Q: What does HSE06 on r2SCAN geometries give for Sn-doped Ge (Fd-3m, 3.4×10²⁰ cm⁻³, 0.781 at.% substitutional Sn) (periodic array of neutral dopants, at the undoped r2SCAN lattice, no spin-orbit coupling, conduction band edge taken at L) (remark: not checked against measurements)?
A: The Γ-valley energy relative to the conduction band minimum in the undoped host is -0.041 eV, the doping shift ΔE$_Γ$ − ΔE$_c$ of the CB valley at Γ relative to the band edge is 0.007 eV, the energy of the Δ valley (0.81 of the way from Γ to X) above the conduction band minimum in the undoped host is 0.322 eV and the Δ-valley shift with respect to the CB edge due to doping (valley at 0.81 of Γ→X) is -0.008 eV.

Q: What does HSE06 on r2SCAN geometries give for a Zn atom (bonded to 4 O at 1.87 to 2.08 Å) in amorphous In-Zn-O with In:Zn = 1:5 (defect-free, quenched sample 1) (remark: such values missed their lab check; a learned potential made the glass)?
A: The ⁶⁷Zn quadrupole coupling constant (C_Q) is 27.3 MHz.

Q: What does RPBE + a wind-force scattering model give for the exchange of a solute Co atom with a neighboring Rh vacancy in metallic rhodium (Fm-3m) (2.69 Å jump with fractional vector 0, 0.5, 0.5) (remark: the same calculation in r2SCAN missed its lab check; two electronic states nearly tie, and the other would give another value; its sign is often wrong in transition metals)?
A: The electromigration wind-force coefficient K, Z*$_{wind}$ × ρ, with j parallel to the jump vector (negative = force in the direction of electron flow) is 63 micro-ohm cm.

Task: estimate the r2SCAN+rVV10 result for the etch step *RuO + *Cl → RuOCl(g) (the Ru is an adatom, and takes Cl from the terrace) on Ru(0001) whose terrace holds 4.0 Cl atoms per nm² (1.01 nm² cell) (remark: not checked against measurements; a structure isn't fully relaxed).
Answer: E$_{rxn}$ to the adsorbed product (lowest-energy configuration found) -0.56 eV

Q: What does B2GP-PLYP-D3(BJ)//ωB97X-D3(BJ) give for the gas-phase dissociative electron attachment e⁻ + SnFCl → SnF + Cl⁻ (remark: not checked against measurements)?
A: The thermochemical reaction threshold ΔE(0 K) is 0.51 eV.

Task: estimate the r2SCAN + Boltzmann transport with a constant mean free path result for PdCa$_3$ (Pnma) (r2SCAN structure, axes c < a < b) (remark: not checked against measurements).
Answer: transverse orbital magnetoresistance Δρ/ρ at Bλ = 100 T nm (averaged over three axes) 5.9 %, transverse orbital magnetoresistance Δρ/ρ at Bλ = 1000 T nm (averaged over three axes) 120 %, orbital Δρ/ρ (B ∥ I, three-axis average, Bℓ = 100 T nm) 3.2 % and orbital Δρ/ρ (B ∥ I, three-axis average, Bℓ = 1000 T nm) 46 %

Q: What does scalar-relativistic r2SCAN give for a free pair of neutral titanium and rhenium atoms (lowest electronic state found, spin-unrestricted) (remark: spin-contaminated, so the true ground state's may differ)?
A: The number of spin-up minus spin-down electrons with the atoms 2 Å apart is 1.

Q: What does PBE0-D3(BJ) give for gaseous MnCp(CO)2(py) (py: pyridine)?
A: The shortest Mn-C distance, centre to ligand is 1.761 Å, the d$_{max}$(Mn-C), center to ligand is 2.162 Å, the distance from the central Mn to the ligand N atom is 2.018 Å, the partial charge on the central Mn from IAO population analysis is 0.61 e and the QTAIM atomic charge q(Mn) at the central atom is 0.98 e.

Q: What does r2SCAN on an unrelaxed geometry taken from a crystal give for gaseous W(C12H10N3)2(NtBu)2 (C12H10N3 has SMILES c1ccc(N=N[N-]c2ccccc2)cc1) (from the crystal with space group P-1, 2 formula units per primitive cell)?
A: The energy of the S = 1 state relative to the S = 0 state is 195 kJ/mol.

Task: estimate the r2SCAN meta-GGA result for a free-standing (100) slab, 0.77 nm thick, of iridium (Fm-3m) (4 atomic layers, with 6.7 F atoms/nm² adsorbed in an ordered layer on the top face, 300 K, current along [011]) (remark: not checked against measurements).
Answer: conductance per unit width in the ballistic limit 14.2 G₀/nm, conductance per unit cross-section in the ballistic limit 1.42 ×10¹⁵ S/m², specific ballistic conductance (G/A) divided by its bulk value 0.710, conductivity ratio σ/σ$_{bulk}$ assuming equal, constant relaxation times 0.407 and ballistic conductance normalized to the clean-film value in the same crystallographic direction 0.641

Task: estimate the transition-state theory on r2SCAN+rVV10 result for the reaction O-AlMeCl* + H2O → O-AlCl(OH)* + CH4 (co-reactant's ligand exchange; following O-H* + AlMe2Cl → O-AlMeCl* + CH4; the grafted Al is bonded to one O and one OH of the surface) on amorphous InGaZnO$_4$ with 6.9×10¹⁴ OH/cm² (1.16 nm² cell) (remark: this method missed its lab check on barriers; a higher saddle may lie on the way; one patch of a glass that a learned potential made; other bonds change too; the barrier may be largely the molecule's release from another site).
Answer: log10 r (r in s⁻¹ per free site), from the gas phase at 1 Torr and 200 °C -1.8, log10 r (r in s⁻¹ per free site), from the gas phase at 1 Torr and 300 °C -1.1, log10 r (r in s⁻¹ per free site), from the gas phase at 1 Torr and 400 °C -0.6, log10(k/s⁻¹) from the adsorbed state at 100 °C -3.8, log10(k/s⁻¹) from the adsorbed state at 200 °C -0.3 and log10(k/s⁻¹) from the adsorbed state at 300 °C 2.0

Task: estimate the r2SCAN molecular dynamics result for the recoil ejection of Cl from the surface of clean Si(100)-p(2×2) buckled-dimer surface after addition of 5.1 Cl atoms per nm² (kick along the outward normal to the Cl atom, which has 1 Cl-Si bond to the surface and is outermost, 1.18 nm² cell at 0 K) (remark: this method missed its lab check on differences between elements' cohesive energies; from the kinematics of one elastic head-on hit from behind, so not a sputtering threshold).
Answer: minimum He ion energy needed to transfer the threshold recoil energy 14.0 eV, minimum Ne ion energy needed to transfer the threshold recoil energy 5.52 eV, minimum Ar ion energy needed to transfer the threshold recoil energy 5.12 eV, minimum Kr ion energy needed to transfer the threshold recoil energy 6.10 eV, minimum Xe ion energy needed to transfer the threshold recoil energy 7.62 eV and knock-on threshold (incident electron energy) 76.6 keV